DFT results

## rutile SnO2 (P42/mnm), Os on Sn's site, charge +1, spin 3/2, about D2h symmetry, nucleus: Sn with 6 O at 2.05 to 2.12 Å, 3.72 Å from the atom with the most spin, mean of 4 alike
PBEsol on HSE06 geometries results
remark: the isotropic part lacks core polarization
isotropic ¹¹⁹Sn hyperfine coupling constant A_iso: -35.6 MHz
axial component b of the tin-119 hyperfine tensor (A∥ = A_iso + 2b): -1.77 MHz